r²SCAN-D4//ωB97X-D3(BJ) gives the gas-phase dissociative electron attachment e⁻ + GaClBr2 → GaClBr⁻ + Br (remark: not checked against measurements) a thermodynamic threshold (T = 0 K) of 0.53 eV.
r²SCAN-D4//ωB97X-D3(BJ) gives the gas-phase dissociative electron attachment e⁻ + Nb(NtBu)Br2 → NbBr2 + NtBu⁻ (remark: not checked against measurements) a thermodynamic threshold (T = 0 K) of 5.03 eV.
r²SCAN-D4//ωB97X-D3(BJ) predicts that the gas-phase ion-pair formation e⁻ + ZnH → Zn⁺ + H⁻ + e⁻ (remark: not checked against measurements) has a thermodynamic threshold (T = 0 K) of 9.84 eV.
PBE0-D3(BJ)//ωB97X-D3(BJ) gives electron-impact dissociative attachment of MnH(CO)5 gas forming Mn(CO)5 and H⁻ (remark: not checked against measurements) a thermodynamic threshold (T = 0 K) of 2.08 eV.
ωB97M-V//ωB97X-D3(BJ) predicts that the gas-phase DEA channel VO(OH)3 + e⁻ → VO(OH)2 + OH⁻ (remark: not checked against measurements) has a thermodynamic threshold (T = 0 K) of 2.14 eV.
r²SCAN-D4//ωB97X-D3(BJ) gives O atom elimination from InOF upon gas-phase electron capture to leave the InF⁻ anion (remark: not checked against measurements) a thermodynamic threshold (T = 0 K) of 1.86 eV.
ωB97M-V//ωB97X-D3(BJ) predicts that the gas-phase ion-pair formation e⁻ + MoCp2(OMe) → MoCp(OMe)⁺ + Cp⁻ + e⁻ (remark: not checked against measurements) has a thermodynamic threshold (T = 0 K) of 7.45 eV.
PBE0-D3(BJ)//ωB97X-D3(BJ) predicts that the reaction MnBr(CO)5(g) + e⁻ → MnBr(CO)4⁻(g) + CO⁺(g) + e⁻ (remark: not checked against measurements) has a thermodynamic threshold (T = 0 K) of 12.77 eV.
r²SCAN-D4//ωB97X-D3(BJ) gives Br atom elimination from AlBr3(C2H4) upon gas-phase electron capture to leave the AlBr2(C2H4)⁻ anion (remark: not checked against measurements) a thermodynamic threshold (T = 0 K) of 1.50 eV.
r²SCAN-D4//ωB97X-D3(BJ) predicts that the gas-phase dissociative ionization e⁻ + Ru(CO)3(thf) → Ru(CO)2(thf) + CO⁺ + 2 e⁻ (thf: tetrahydrofuran) (remark: not checked against measurements) has a thermodynamic threshold (T = 0 K) of 15.68 eV.
PBE0-D3(BJ)//ωB97X-D3(BJ) predicts that the gas-phase dissociative electron attachment e⁻ + Hthd → (CH3)3CCCHC(O)C(CH3)3 + OH⁻ (parent molecule: 2,2,6,6-tetramethyl-3,5-heptanedione (enol)) (remark: not checked against measurements) has a thermodynamic threshold (T = 0 K) of 3.52 eV.
r²SCAN-D4//ωB97X-D3(BJ) predicts that the gas-phase dissociative ionization e⁻ + Nb(NMe2)3 → Nb(NMe2)2 + NMe2⁺ + 2 e⁻ (remark: not checked against measurements; a ground state's spin is unsure; the ion is taken intact, though it has a lower isomer) has a thermodynamic threshold (T = 0 K) of 11.78 eV.
CCSD(T)//ωB97X-D3(BJ) gives the gas-phase dissociative electron attachment e⁻ + Al(AsH3) → Al⁻ + AsH3 (remark: not checked against measurements) a thermodynamic threshold (T = 0 K) of -0.26 eV.
CCSD(T)//ωB97X-D3(BJ) gives the gas-phase dissociative ionization e⁻ + AlH(SH) → AlH + SH⁺ + 2 e⁻ (remark: not checked against measurements) a thermodynamic threshold (T = 0 K) of 12.93 eV.
r²SCAN-D4//ωB97X-D3(BJ) predicts that the gas-phase ion-pair formation e⁻ + SiH3(hfac) → SiH3⁺ + hfac⁻ + e⁻ (hfac: hexafluoroacetylacetonato) (remark: not checked against measurements) has a thermodynamic threshold (T = 0 K) of 8.18 eV.
PBE0-D3(BJ)//ωB97X-D3(BJ) predicts that electron-impact dissociative attachment of Zn(SiCl3)Cl gas forming Zn(SiCl3) and Cl⁻ (remark: not checked against measurements) has a thermodynamic threshold (T = 0 K) of 0.87 eV.
B2GP-PLYP-D3(BJ)//ωB97X-D3(BJ) gives the gas-phase dissociative electron attachment e⁻ + CuCl(C2Me2) → Cu(C2Me2)⁻ (as loosely held pieces) + Cl (C2Me2: 2-butyne) (remark: not checked against measurements) a thermodynamic threshold (T = 0 K) of 4.31 eV.
PBE0-D3(BJ)//ωB97X-D3(BJ) predicts that the gas-phase reaction e + Ir(O)H → IrH + O⁺ + 2e (remark: not checked against measurements) has a thermodynamic threshold (T = 0 K) of 18.44 eV.
r²SCAN-D4//ωB97X-D3(BJ) predicts that the gas-phase ion-pair formation e⁻ + GaCl(OiPr) → Ga(OiPr)⁺ + Cl⁻ + e⁻ (remark: not checked against measurements) has a thermodynamic threshold (T = 0 K) of 7.44 eV.
ωB97M-V//ωB97X-D3(BJ) predicts that the reaction Rh(N2)(g) + e⁻ → Rh⁻(g) + N2⁺(g) + e⁻ (remark: not checked against measurements; unsure, as CCSD(T) disagrees; an atom's spin-orbit lowering may be too small) has a thermodynamic threshold (T = 0 K) of 15.91 eV.
B2GP-PLYP-D3(BJ)//ωB97X-D3(BJ) gives the fragmentation of gaseous Au(CO) into Au⁻ and CO upon electron attachment (remark: not checked against measurements) a thermodynamic threshold (T = 0 K) of -1.51 eV.
B2GP-PLYP-D3(BJ)//ωB97X-D3(BJ) predicts that the gas-phase ion-pair formation e⁻ + Pt(MeCp)Me3 → PtMe3⁺ + MeCp⁻ + e⁻ (remark: not checked against measurements) has a thermodynamic threshold (T = 0 K) of 8.26 eV.
B2GP-PLYP-D3(BJ)//ωB97X-D3(BJ) predicts that the gas-phase dissociative ionization e⁻ + Y(NH2) → Y + NH2⁺ + 2 e⁻ (remark: not checked against measurements; an atom's spin-orbit lowering may be too small) has a thermodynamic threshold (T = 0 K) of 15.40 eV.
CCSD(T)//ωB97X-D3(BJ) gives Cl atom elimination from RhCl4 upon gas-phase electron capture to leave the RhCl3⁻ anion (remark: not checked against measurements; a large triples correction; a ground state's spin is unsure) a thermodynamic threshold (T = 0 K) of -2.24 eV.